DFT results

- trigonal PdK2C2 (P-3m1), -1.5% biaxial strain parallel to (10-10): DFT-PBE (remark: doubtful) effective mass of electrons 0.35 m₀